Calculated properties

* Si$_{2}$Zr [Cmcm], phosphorus diffusing interstitially, at rest P takes a site of Si and pushes that atom out: r²SCAN+rVV10 on rescaled r²SCAN geometries (remark: not checked against measurements; a lower path may have been missed) migration barrier for diffusion along [100] (without zero-point energy) 1.09 eV, migration barrier for diffusion along [100] (with zero-point energy from r2SCAN) 1.07 eV